- LaRu3Si2 (P6/mmm, No. 191), +1.2% biaxial strain in the (0001) plane: PBEsol strain perpendicular to the (0001) plane -1.703 %
- CaF4Mg (Cmcm, No. 63): PBE+D3 calculated band gap Eg 5.82 eV
- ZrCl4 (P2/c), -2.4% uniaxial strain along [100]: HSE06@PBE calculated band gap Eg 5.22 eV
- GaIn3Sb4 (Pmm2, No. 25): r²SCAN+rVV10 (remark: doubtful: the gap is so narrow that the bands may be crossed or inverted) calculated Eg^dir 0.078 eV